DFT results

Crystal  Case  Method  Remark  Absolute IR intensity A per cell (E-field perpendicular to the surface) [km/mol]
alpha-cristobalite SiO$_2$ (101) surface carrying 4.9 × 10¹⁴ single silanols/cm²  band of the wag of NH2 bonded to N (mixed with the antisymmetric Mo-Cl stretch of Cl bonded to Mo; skeletal bend at Mo bonded to three Cl, N and O; one mode per cell) at the reacting site after the step O-MoCl4* + N2H4 → O-MoCl3(NHNH2)* + HCl (earlier: MoCl5 binds at O-H and loses Cl as HCl), 1.6 nm² surface cell  rev-vdW-DF2  not checked against measurements; the product may have lower forms  5.5